First-principles data

amorphous InGaZnO4 (cooled at 3 K/ps), O atom (neighbours Zn at 1.87 Å (which has 4 O), Ga at 1.93 Å (5 O), In at 2.09 Å (5 O)), defect-free, quenched sample 5, 1 eV broadening, energy scale calibrated to ZnO's measured peak
functional: LAK with a full core hole on r2SCAN geometries
remark: such values missed their lab check; a learned potential made the glass
O K-edge absorption onset at a cross section of 0.25 Mb: 531.19 eV
centre of gravity of the oxygen K-edge X-ray absorption spectrum over 528–548 eV: 538.82 eV
energy of the 1st of 4 peaks in the oxygen K-edge X-ray absorption spectrum: 534.6 eV
O K-edge XAS peak position (peak 2 of 4): 539.5 eV
photon energy at the 3rd of 4 O K-edge absorption maxima: 544.1 eV
photon energy of the 4th of 4 absorption maxima at the oxygen K edge: 546.2 eV